Simulation summary

Cu3MgFe4O12 (Im-3) by r²SCAN+U => mean Cu Bader volume 8.9 Å^3, mean Mg Bader volume 5.8 Å^3, mean Fe Bader volume 7.1 Å^3, mean O Bader volume 11.2 Å^3
Fr2AmTe3O12 (R-3m) by r2SCAN meta-GGA => mean Fr Bader volume 39.5 Å^3, mean Am Bader volume 15.7 Å^3, mean Te Bader volume 8.5 Å^3, mean O Bader volume 14.6 Å^3
Na3CrTi2S6 (C2/m) by r2SCAN meta-GGA => mean Na Bader volume 8.8 Å^3, mean Cr Bader volume 9.7 Å^3, mean Ti Bader volume 9.7 Å^3, mean S Bader volume 27.0 Å^3
LaP5O14 (Pmna) by r2SCAN meta-GGA => mean La Bader volume 18.1 Å^3, mean P Bader volume 2.9 Å^3, mean O Bader volume 16.5 Å^3
Fe2Co3Ir2 (C2/m) by r2SCAN meta-GGA => mean Fe Bader volume 10.1 Å^3, mean Co Bader volume 11.0 Å^3, mean Ir Bader volume 16.5 Å^3
TaFeCo (Imma) by r2SCAN meta-GGA => mean Ta Bader volume 14.8 Å^3, mean Fe Bader volume 11.9 Å^3, mean Co Bader volume 12.6 Å^3
Sr2Pd4InGa3 (P-4m2) by r2SCAN meta-GGA => mean Sr Bader volume 18.7 Å^3, mean Pd Bader volume 23.8 Å^3, mean In Bader volume 21.5 Å^3, mean Ga Bader volume 17.7 Å^3
NiBi2 (C2/m) by r2SCAN meta-GGA => mean Ni Bader volume 13.8 Å^3, mean Bi Bader volume 29.3 Å^3
Fe3Sb4O6F6 (R3m) by r²SCAN+U => mean Fe Bader volume 9.2 Å^3, mean Sb Bader volume 21.0 Å^3, mean O Bader volume 14.3 Å^3, mean F Bader volume 14.5 Å^3
Ti4PdZn5 (P4/mmm) by r2SCAN meta-GGA => mean Ti Bader volume 12.1 Å^3, mean Pd Bader volume 17.4 Å^3, mean Zn Bader volume 17.0 Å^3
Sc2BrCl2 (C2/m) by r²SCAN+rVV10 => mean Sc Bader volume 15.6 Å^3, mean Br Bader volume 33.7 Å^3, mean Cl Bader volume 30.3 Å^3
Ta2Cr4Ge3C3 (C2/c) by r2SCAN meta-GGA => mean Ta Bader volume 12.5 Å^3, mean Cr Bader volume 9.3 Å^3, mean Ge Bader volume 17.9 Å^3, mean C Bader volume 10.8 Å^3
TbNi2B2C (I4/mmm) by r2SCAN meta-GGA => mean Tb Bader volume 14.5 Å^3, mean Ni Bader volume 11.8 Å^3, mean B Bader volume 6.5 Å^3, mean C Bader volume 13.6 Å^3
YMn4B (P6/mmm) by r2SCAN meta-GGA => mean Y Bader volume 15.5 Å^3, mean Mn Bader volume 15.2 Å^3, mean B Bader volume 11.4 Å^3
YSc3Hf (P-1) by r2SCAN meta-GGA => mean Y Bader volume 22.5 Å^3, mean Sc Bader volume 18.8 Å^3, mean Hf Bader volume 48.4 Å^3
Li5VCl8 (Cmmm) by r²SCAN+U => mean Li Bader volume 3.6 Å^3, mean V Bader volume 9.3 Å^3, mean Cl Bader volume 29.9 Å^3
La2Pt4AuSn3 (P-4m2) by r2SCAN meta-GGA => mean La Bader volume 22.6 Å^3, mean Pt Bader volume 24.8 Å^3, mean Au Bader volume 21.8 Å^3, mean Sn Bader volume 19.3 Å^3
Ag2ZnAl (P2/m) by r2SCAN meta-GGA => mean Ag Bader volume 18.3 Å^3, mean Zn Bader volume 14.8 Å^3, mean Al Bader volume 12.6 Å^3
La4Sb2PSe (P2/m) by r²SCAN+rVV10 => mean La Bader volume 23.7 Å^3, mean Sb Bader volume 42.7 Å^3, mean P Bader volume 34.8 Å^3, mean Se Bader volume 34.6 Å^3
Ga4Al2Bi (C2/m) by r2SCAN meta-GGA => mean Ga Bader volume 20.1 Å^3, mean Al Bader volume 15.2 Å^3, mean Bi Bader volume 27.9 Å^3
Na3LaSc2Te6 (C2/m) by r²SCAN+rVV10 => mean Na Bader volume 10.1 Å^3, mean La Bader volume 22.9 Å^3, mean Sc Bader volume 12.1 Å^3, mean Te Bader volume 47.8 Å^3
C14H14O4 (P-1) by r²SCAN+rVV10 => mean C Bader volume 9.2 Å^3, mean H Bader volume 5.8 Å^3, mean O Bader volume 15.7 Å^3
Na3ZnF6 (P21/c) by r2SCAN meta-GGA => mean Na Bader volume 8.1 Å^3, mean Zn Bader volume 7.3 Å^3, mean F Bader volume 15.1 Å^3
La2Mg4CoIr (Amm2) by r2SCAN meta-GGA => mean La Bader volume 26.6 Å^3, mean Mg Bader volume 12.2 Å^3, mean Co Bader volume 38.6 Å^3, mean Ir Bader volume 44.0 Å^3
Hf4Cu2Zn5 (P2/m) by r2SCAN meta-GGA => mean Hf Bader volume 15.7 Å^3, mean Cu Bader volume 16.1 Å^3, mean Zn Bader volume 18.0 Å^3
C16H14Cr2O4Se (C2/c) by r²SCAN+rVV10 => mean Cr Bader volume 9.4 Å^3, mean H Bader volume 6.7 Å^3, mean C Bader volume 10.3 Å^3, mean O Bader volume 19.4 Å^3, mean Se Bader volume 32.0 Å^3
CaPbZn2F8 (I-4) by r2SCAN meta-GGA => mean Ca Bader volume 11.4 Å^3, mean Pb Bader volume 19.5 Å^3, mean Zn Bader volume 10.0 Å^3, mean F Bader volume 14.3 Å^3
CsZnCrTe3 (P21/m) by r²SCAN+rVV10 => mean Cs Bader volume 38.9 Å^3, mean Zn Bader volume 15.5 Å^3, mean Cr Bader volume 12.8 Å^3, mean Te Bader volume 41.5 Å^3
SrPtPoO6 (P312) by r2SCAN meta-GGA => mean Sr Bader volume 17.8 Å^3, mean Pt Bader volume 12.3 Å^3, mean Po Bader volume 12.8 Å^3, mean O Bader volume 15.3 Å^3
SrCa2Ni (C2/m) by r2SCAN meta-GGA => mean Sr Bader volume 42.6 Å^3, mean Ca Bader volume 23.1 Å^3, mean Ni Bader volume 42.0 Å^3
Ti2PtAl (F-43m) by r2SCAN meta-GGA => mean Ti Bader volume 11.5 Å^3, mean Pt Bader volume 29.5 Å^3, mean Al Bader volume 9.6 Å^3
YTh3P4 (Pm-3m) by r2SCAN meta-GGA => mean Y Bader volume 15.9 Å^3, mean Th Bader volume 22.5 Å^3, mean P Bader volume 28.7 Å^3